InGaZnO4 (P2/m), Ga on Zn's site next to Mg on Zn's site, Ga and Zn ordered in rows, charge +1, atom: O with 3 Ga at 1.86 to 2.37 Å and 1 Mg at 1.99 Å, 1.9 Å from the defect | r2SCAN ΔSCF (remark: such values missed their lab check) | O 1s core-level shift relative to the same site in the perfect crystal 0.66 eV | O 1s binding energy minus its site-averaged value in the defect-free lattice 0.73 eV | initial-state component of the oxygen 1s XPS chemical shift, referenced to the same crystallographic site in the defect-free host 0.44 eV | final-state term of the O 1s CLS (referenced to the equivalent site in the defect-free bulk) 0.22 eV